solid Si8H8O12 (SMILES O1[SiH]2O[SiH]3O[SiH]4O[SiH]1O[SiH]1O[SiH](O2)O[SiH](O3)O[SiH](O4)O1), molecular crystal, space group R-3, 1 formula unit per primitive cell by rev-vdW-DF2 → density 1.989 g/cm³, lattice constant a 9.020 Å, lattice constant c 15.095 Å, lowest optical phonon wavenumber at Γ 48 cm-1
dissociative electron ionisation of an isolated SiClI molecule giving neutral SiCl, I⁺ and 2 outgoing electrons by CCSD(T)//ωB97X-D3(BJ) (remark: not checked against measurements) → thermochemical threshold energy at 0 K 13.12 eV